Simulation summary

| formula | case | method | remark | result |
|---|---|---|---|---|
| 6-layer stack of BN in Ab Ca Ab Bc Ca Ab stacking | sites lettered from the bottom, anions in capitals | rev-vdW-DF2 with spin-orbit coupling | not checked against measurements | average electrostatic potential at the atoms of layer 2 relative to those of layer 1 (layers numbered from the bottom) -102.9 mV; average electrostatic potential at the atoms of layer 3 relative to those of layer 2 (layers numbered from the bottom) 138.0 mV; average electrostatic potential at the atoms of layer 4 relative to those of layer 3 (layers numbered from the bottom) 141.9 mV; average electrostatic potential at the atoms of layer 5 relative to those of layer 4 (layers numbered from the bottom) 140.0 mV; average electrostatic potential at the atoms of layer 6 relative to those of layer 5 (layers numbered from the bottom) 108.0 mV |
| a 4-layer stack of WSi2N4 in AbBcBbA CaAbAaC AbBcBbA BcCaCcB stacking | sites lettered from the bottom, anions in capitals | HSE06 on r2SCAN+rVV10 geometries | not checked against measurements | average electrostatic potential at the atoms of layer 2 relative to those of layer 1 (layers numbered from the bottom) -119.9 mV; average electrostatic potential at the atoms of layer 3 relative to those of layer 2 (layers numbered from the bottom) 126.5 mV; average electrostatic potential at the atoms of layer 4 relative to those of layer 3 (layers numbered from the bottom) 123.1 mV |
| 4-layer GaS stack with AbbA BaaB AccA CaaC stacking | sites lettered from the bottom, anions in capitals | r2SCAN+rVV10 | not checked against measurements | average electrostatic potential at the atoms of layer 2 relative to those of layer 1 (layers numbered from the bottom) 6.2 mV; electron transfer into layer 2 from the underlying layer 1 -0.03 ×10¹² cm⁻²; average electrostatic potential at the atoms of layer 3 relative to those of layer 2 (layers numbered from the bottom) -10.8 mV; electron transfer into layer 3 from the underlying layer 2 0.52 ×10¹² cm⁻²; average electrostatic potential at the atoms of layer 4 relative to those of layer 3 (layers numbered from the bottom) -5.8 mV; electron transfer into layer 4 from the underlying layer 3 0.02 ×10¹² cm⁻² |
| a 4-layer stack of GaSe in AbbA CaaC AccA CaaC stacking | sites lettered from the bottom, anions in capitals | rev-vdW-DF2 with spin-orbit coupling | not checked against measurements | average electrostatic potential at the atoms of layer 2 relative to those of layer 1 (layers numbered from the bottom) 37.4 mV; average electrostatic potential at the atoms of layer 3 relative to those of layer 2 (layers numbered from the bottom) -1.7 mV; average electrostatic potential at the atoms of layer 4 relative to those of layer 3 (layers numbered from the bottom) -12.1 mV |
| a 5-layer stack of InSe in AbbA BccB AbbA BccB CaaC stacking | sites lettered from the bottom, anions in capitals | HSE06 on r2SCAN+rVV10 geometries | not checked against measurements | average electrostatic potential at the atoms of layer 2 relative to those of layer 1 (layers numbered from the bottom) 13.6 mV; average electrostatic potential at the atoms of layer 3 relative to those of layer 2 (layers numbered from the bottom) 1.5 mV; average electrostatic potential at the atoms of layer 4 relative to those of layer 3 (layers numbered from the bottom) -0.5 mV; average electrostatic potential at the atoms of layer 5 relative to those of layer 4 (layers numbered from the bottom) -13.4 mV |
| MoS2 (6 layers) in stacking configuration AbA→BcB→CaC→AbA→CaC→BcB | sites lettered from the bottom, anions in capitals | LDA | not checked against measurements | average electrostatic potential at the atoms of layer 2 relative to those of layer 1 (layers numbered from the bottom) -69.0 mV; average electrostatic potential at the atoms of layer 3 relative to those of layer 2 (layers numbered from the bottom) -83.1 mV; average electrostatic potential at the atoms of layer 4 relative to those of layer 3 (layers numbered from the bottom) -80.0 mV; average electrostatic potential at the atoms of layer 5 relative to those of layer 4 (layers numbered from the bottom) 80.6 mV; average electrostatic potential at the atoms of layer 6 relative to those of layer 5 (layers numbered from the bottom) 69.0 mV |
| a 5-layer stack of MoSe2 in AbA BcB CaC BcB CaC stacking | sites lettered from the bottom, anions in capitals | HSE06 on r2SCAN+rVV10 geometries | not checked against measurements | average electrostatic potential at the atoms of layer 2 relative to those of layer 1 (layers numbered from the bottom) -38.6 mV; average electrostatic potential at the atoms of layer 3 relative to those of layer 2 (layers numbered from the bottom) -46.2 mV; average electrostatic potential at the atoms of layer 4 relative to those of layer 3 (layers numbered from the bottom) 44.8 mV; average electrostatic potential at the atoms of layer 5 relative to those of layer 4 (layers numbered from the bottom) -53.1 mV |